Calculated properties

HSE06 on r²SCAN geometries run on amorphous In-Ga oxide (In:Ga = 1:2), Ga atom (bonded to 5 O at 1.84 to 2.19 Å), defect-free, quenched sample 7 (remark: such values missed their lab check; a learned potential made the glass) finished: C_Q (e²qQ/h) of ⁷¹Ga = 37.2 MHz
r2SCAN run on gallium zinc oxide (amorphous, 5 Ga per 1 Zn), Ga atom (bonded to 4 O; 2.98 Å from the defect) at interstitial H (charge -1; as H on metal; nearest metals Ga at 1.7 Å, Ga at 1.8 Å, Ga at 2.8 Å, Ga at 3.0 Å and Ga at 3.6 Å) (remark: such values missed their lab check; a learned potential made the glass; usually not the lowest form at this charge; includes a lasting rearrangement of the glass) finished: C_Q (e²qQ/h) of ⁷¹Ga = -12.8 MHz, EFG asymmetry parameter η = 0.71